Computed values

1. tetragonal WRh3(100) slab (No. 139), 3.8 Å film: HSE06 hybrid DFT density of electronic states g(E) within roughly 0.2 eV on either side of the Fermi level 0.792 states/eV per atom